| crystal | system | method | remark | result |
|---|---|---|---|---|
| aqueous cleavage of the Si-N bond of Si(NH2)3-N(SiH3)2 (a cluster model of silicon nitride) by water (helped by NH4⁺) | 3 additional explicit water molecules, 1 M etchant, associative mechanism | PBE0-D3(BJ)/SMD//B3LYP-D4 | this method missed its lab check; in ωB97M-V/SMD it lies below a neighboring minimum, so is no barrier from that side | free energy ΔG at 25 °C of transition state 5 (transfer of hydrogen) relative to the free reactants 17.2 kJ mol⁻¹ |
| the aqueous cleavage of the Si-O bond of SiF3-OSi(OH)3 (a cluster model of SiO2) by HO2⁻ (keeping its O-O bond) | 3 further explicit waters, etchant at 1 mol/L, associative path | r²SCAN-D4/SMD//B3LYP-D4 | this method missed its lab check; the vibrations don't confirm a saddle | free energy ΔG at 25 °C of transition state 5 (transfer of hydrogen) relative to the free reactants -31.5 kJ mol⁻¹ |
| aqueous cleavage of the Si-O bond of SiF3-OGe(OH)3 (a cluster model of SiGe's oxide) by water (helped by H3PO4) | 3 additional explicit water molecules, 1 M etchant, associative mechanism | LC-ωPBE-D3(BJ)/SMD//B3LYP-D4 | this method missed its lab check; in ωB97M-V/SMD it lies below a neighboring minimum, so is no barrier from that side | free energy ΔG at 25 °C of transition state 5 (transfer of hydrogen) relative to the free reactants 27.2 kJ mol⁻¹; Gibbs free energy of TS6 (Si-O bond cleavage) relative to the separated reactants at 25 °C 32.0 kJ mol⁻¹ |
| H3PO4-aided aqueous reaction of water with the SiCN model cluster Si(NH2)3-NHSi(CH3)3 that breaks the Si–N bond | 3 additional explicit water molecules, 1 M etchant, associative mechanism | r²SCAN-D4/SMD//B3LYP-D4 | this method missed its lab check; the vibrations don't confirm a saddle | free energy ΔG at 25 °C of transition state 5 (transfer of hydrogen) relative to the free reactants -24.6 kJ mol⁻¹ |
| cleavage of the Si–N bond of the silicon nitride cluster model Si(NH2)F2-NHSiH3 by H3PO4 in aqueous solution | 3 additional explicit water molecules, 1 M etchant, associative mechanism | LC-ωPBE-D3(BJ)/SMD//B3LYP-D4 | this method missed its lab check | ΔG(TS5, Si-N breaking) at 25 °C relative to separated reactants -28.7 kJ mol⁻¹; Gibbs free energy of the product complex relative to the separated reactants at 25 °C -67.5 kJ mol⁻¹ |
| the aqueous cleavage of the Ge-O bond of Ge(OH)F2-OGe(OH)3 (a cluster model of GeO2) by HF | 3 further explicit waters, etchant at 1 mol/L, associative path | ωB97M-V/SMD//B3LYP-D4 | this method missed its lab check | ΔG(TS5, Ge-O breaking) at 25 °C relative to separated reactants 12.3 kJ mol⁻¹; Gibbs free energy of the product complex relative to the separated reactants at 25 °C -13.3 kJ mol⁻¹ |
| cleavage of the Si–N bond of the silicon nitride cluster model Si(NH2)2F-NHSiH3 by HF in aqueous solution | 4 additional explicit water molecules, 1 M etchant, associative mechanism | ωB97M-V/SMD//B3LYP-D4 | this method missed its lab check; a structure keeps a stray imaginary mode; the vibrations don't confirm a saddle | free energy ΔG at 25 °C of transition state 5 (transfer of hydrogen) relative to the free reactants -24.8 kJ mol⁻¹ |
| aqueous-phase Si-N cleavage by HF + H3PO4 in Si(NH2)3-NHSiH3 (SiN cluster model) | 3 additional explicit water molecules, 1 M preassociated etchant, associative pathway | PBE0-D3(BJ)/SMD//B3LYP-D4 | this method missed its lab check | free energy ΔG at 25 °C of transition state 5 (transfer of hydrogen) relative to the free reactants -114.5 kJ mol⁻¹; Gibbs free energy of the fifth intermediate (adduct) relative to the separated reactants at 25 °C -123.8 kJ mol⁻¹; Gibbs free energy of TS6 (Si-N bond cleavage) relative to the separated reactants at 25 °C -80.4 kJ mol⁻¹; Gibbs free energy of the product complex relative to the separated reactants at 25 °C -129.9 kJ mol⁻¹ |
| Si–O bond-breaking step in the wet etching of SiO2 (modeled by the Si(OSiH3)3-OH cluster) by aqueous HF with HCl | 3 additional explicit water molecules, 1 M preassociated etchant, associative pathway | r²SCAN-D4/SMD//B3LYP-D4 | this method missed its lab check | ΔG(TS5, Si-O breaking) at 25 °C relative to separated reactants 38.7 kJ mol⁻¹; Gibbs free energy of the product complex relative to the separated reactants at 25 °C 6.3 kJ mol⁻¹ |
| SiF3-OAs(OH)2 + HF2⁻ reaction in water (Si–O cleavage, cluster model of arsenic-doped oxide) | 3 additional explicit water molecules, 1 M etchant, associative mechanism | LC-ωPBE-D3(BJ)/SMD//B3LYP-D4 | this method missed its lab check; in ωB97M-V/SMD it lies below a neighboring minimum, so is no barrier from that side | Gibbs free energy change from the isolated reactants to the fifth transition state, which involves 3 hydrogen transfers, at 25 °C -23.4 kJ mol⁻¹ |
| the aqueous cleavage of the Si-O bond of SiF3-OSiH3 (a cluster model of SiO2) by HO2⁻ (keeping its O-O bond) | 3 further explicit waters, etchant at 1 mol/L, associative path | r²SCAN-D4/SMD//B3LYP-D4 | this method missed its lab check; in ωB97M-V/SMD it lies below a neighboring minimum, so is no barrier from that side | ΔG(TS5, Si-O breaking) at 25 °C relative to separated reactants -26.9 kJ mol⁻¹ |
| the aqueous cleavage of the Si-N bond of Si(NH2)3-NH2 (a cluster model of silicon nitride) by HF with acetic acid | 3 further explicit waters, etchant at 1 mol/L, its parts already together, associative path | PBE0-D3(BJ)/SMD//B3LYP-D4 | this method missed its lab check | free energy ΔG at 25 °C of transition state 5 (transfer of hydrogen) relative to the free reactants -53.8 kJ mol⁻¹; Gibbs free energy of the fifth intermediate (adduct) relative to the separated reactants at 25 °C -109.7 kJ mol⁻¹; Gibbs free energy of TS6 (Si-N bond cleavage) relative to the separated reactants at 25 °C -70.6 kJ mol⁻¹; Gibbs free energy of the product complex relative to the separated reactants at 25 °C -124.2 kJ mol⁻¹ |
| reaction of HF with the arsenic-doped oxide model cluster SiF3-OAs(OH)2 in water that breaks the Si–O bond | 3 additional explicit water molecules, 1 M etchant, associative mechanism | r²SCAN-D4/SMD//B3LYP-D4 | this method missed its lab check | ΔG(TS5, Si-O breaking) at 25 °C relative to separated reactants 7.2 kJ mol⁻¹; Gibbs free energy of the product complex relative to the separated reactants at 25 °C -19.4 kJ mol⁻¹ |
| hydrolytic Si–N scission mediated by aqueous H3PO4 in a Si(NHSiH3)F2-NHSiH3 cluster representing silicon nitride | 3 additional explicit water molecules, 1 M etchant, associative mechanism | ωB97M-V/C-PCM//B3LYP-D4 | this method missed its lab check; in ωB97M-V/SMD it lies below a neighboring minimum, so is no barrier from that side | free energy ΔG at 25 °C of transition state 5 (transfer of hydrogen) relative to the free reactants -22.0 kJ mol⁻¹ |
| hydrolytic Si–N scission mediated by aqueous H3PO4 in a Si(NHSiH3)2(OH)-NHSiH3 cluster representing silicon nitride | 3 additional explicit water molecules, 1 M etchant, associative mechanism | ωB97M-V/SMD//B3LYP-D4 | this method missed its lab check; the vibrations don't confirm a saddle | ΔG(TS5, Si-O breaking) at 25 °C relative to separated reactants 45.6 kJ mol⁻¹ |
| Ge–O bond cleavage in GeF3-OSiH3 (a cluster model of SiGe oxide) by HCl in aqueous solution | 3 additional explicit water molecules, 1 M preassociated etchant, associative pathway | ωB97M-V/SMD//B3LYP-D4 | this method missed its lab check | ΔG(TS5, Ge-O breaking) at 25 °C relative to separated reactants -4.4 kJ mol⁻¹; Gibbs free energy of the product complex relative to the separated reactants at 25 °C -36.6 kJ mol⁻¹ |
| aqueous cleavage of the Si-N bond of SiF3-NHSiH3 (a cluster model of silicon nitride) by acetic acid | 3 additional explicit water molecules, 1 M etchant, associative mechanism | ωB97M-V/SMD//B3LYP-D4 | this method missed its lab check | ΔG(TS5, Si-N breaking) at 25 °C relative to separated reactants 22.1 kJ mol⁻¹; Gibbs free energy of the product complex relative to the separated reactants at 25 °C -27.5 kJ mol⁻¹ |
| cleavage of the Hf–O bond by H2O2 (O–O bond retained) in water for the Hf(OH)2F-OHf(OH)3 cluster model of HfO2 | 3 extra explicit H2O, [etchant] = 1 M, incoming ligand coordinates to the metal first | ωB97M-V/SMD//B3LYP-D4 | this method missed its lab check; includes the metal's uptake of water; the metal may hold too few waters; forms with a further bridge, which can be much lower, were left out | ΔG(TS5, Hf-O breaking) at 25 °C relative to separated reactants -62.3 kJ mol⁻¹; Gibbs free energy of the product complex relative to the separated reactants at 25 °C -67.1 kJ mol⁻¹ |
| the aqueous cleavage of the Si-N bond of Si(NH2)2F-NHSiH3 (a cluster model of silicon nitride) by NH2O⁻ | 3 further explicit waters, etchant at 1 mol/L, associative path | ωB97M-V/C-PCM//B3LYP-D4 | this method missed its lab check; in ωB97M-V/SMD it lies below a neighboring minimum, so is no barrier from that side; the vibrations don't confirm a saddle | ΔG(TS5, Si-N breaking) at 25 °C relative to separated reactants 30.8 kJ mol⁻¹ |
| acid hydrolysis of the Si–N bond in the SiCN cluster model Si(NH2)3-N(CH3)SiH3 by aqueous H3O⁺ | 3 additional explicit water molecules, 1 M etchant, associative mechanism | ωB97M-V/C-PCM//B3LYP-D4 | this method missed its lab check; in ωB97M-V/SMD it lies below a neighboring minimum, so is no barrier from that side | free energy ΔG at 25 °C of transition state 5 (transfer of hydrogen) relative to the free reactants -55.8 kJ mol⁻¹ |
| hydrolytic Si–N scission by liquid H2O in a Si(NH2)2F-NHSiH3 cluster representing silicon nitride | associative pathway in pure water, 3 extra explicit H2O | ωB97M-V/C-PCM//B3LYP-D4 | this method missed its lab check; the vibrations don't confirm a saddle | ΔG(TS5, Si-N breaking) at 25 °C relative to separated reactants 28.1 kJ mol⁻¹ |
| the aqueous cleavage of the Si-N bond of Si(NH2)3-NHSiH3 (a cluster model of silicon nitride) by water (helped by ethylenediamine) | 3 further explicit waters, etchant at 1 mol/L, associative path | PBE0-D3(BJ)/SMD//B3LYP-D4 | this method missed its lab check; in ωB97M-V/SMD it lies below a neighboring minimum, so is no barrier from that side | free energy ΔG at 25 °C of transition state 5 (transfer of hydrogen) relative to the free reactants 34.9 kJ mol⁻¹ |
| Si–N bond cleavage by aqueous H2PO4⁻ in the silicon nitride cluster model SiF3-N(SiH3)2 | 3 additional explicit water molecules, 1 M etchant, associative mechanism | PBE0-D3(BJ)/SMD//B3LYP-D4 | this method missed its lab check; the vibrations don't confirm a saddle | free energy ΔG at 25 °C of transition state 5 (transfer of hydrogen) relative to the free reactants -6.3 kJ mol⁻¹ |
| F⁻ attack on a Si(OH)F2-OSiH3 cluster representing SiO2 with Si–O bond rupture in aqueous medium | 6 additional explicit water molecules, 1 M etchant, associative mechanism | PBE0-D3(BJ)/SMD//B3LYP-D4 | this method missed its lab check | ΔG(TS5, Si-O breaking) at 25 °C relative to separated reactants 30.0 kJ mol⁻¹; Gibbs free energy of the product complex relative to the separated reactants at 25 °C -10.2 kJ mol⁻¹ |
| the aqueous cleavage of the Ge-O bond of Ge(OH)F2-OGe(OH)3 (a cluster model of GeO2) by OH⁻ | 3 further explicit waters, etchant at 1 mol/L, associative path | LC-ωPBE-D3(BJ)/SMD//B3LYP-D4 | this method missed its lab check | Gibbs free energy change from the isolated reactants to the fifth transition state, which involves 2 hydrogen transfers, at 25 °C -40.1 kJ mol⁻¹; Gibbs free energy of the fifth intermediate (adduct) relative to the separated reactants at 25 °C -59.0 kJ mol⁻¹; Gibbs free energy of TS6 (Ge-O bond cleavage) relative to the separated reactants at 25 °C -55.5 kJ mol⁻¹; Gibbs free energy of the product complex relative to the separated reactants at 25 °C -91.1 kJ mol⁻¹ |
| HO2⁻ oxidation of the germanium–hydrogen bond of GeF3-H in aqueous medium | with 3 extra water molecules treated explicitly, 1 mol L⁻¹ etchant, oxidation via a multistep mechanism | ωB97M-V/C-PCM//B3LYP-D4 | this method missed its lab check; probably too high, as this functional overestimates saddles with a long O-O bond | Gibbs energy of the fifth transition state relative to the separated reactants (H-O forms, Ge-H breaks and O-O breaks, 25 °C) 16.2 kJ/mol |
| HF2⁻-mediated Ge–Si bond scission in the SiGe model cluster Ge(SiH3)F2-SiH3 in water | 3 additional explicit water molecules, 1 M etchant, associative mechanism | PBE0-D3(BJ)/SMD//B3LYP-D4 | this method missed its lab check; in ωB97M-V/SMD it lies below a neighboring minimum, so is no barrier from that side | Gibbs free energy change from the isolated reactants to the fifth transition state, which involves 2 hydrogen transfers, at 25 °C 127.6 kJ mol⁻¹ |